DFT results

Within r²SCAN, Al1 Cr1 Mn2 [Fm-3m, No. 225] is found to have an average volume per atom of 14 Å³ per atom.